Compound & System & Theory & Remark & Y segregation energy relative to the slab centre (negative if favourable) [eV per Y] \\
\hline
a free-standing (101) film of 6 cation layers cut from anatase (I41/amd) TiO2 & 2×1 cell, bare, doped with 2 Y for Ti and 1 O vacancy per 39 Å² cell, dopants in the outermost cation layer & one-shot HSE06 on r²SCAN+rVV10 orbitals and geometries & the same calculation in r2SCAN+rVV10 missed its lab check & -0.362 \\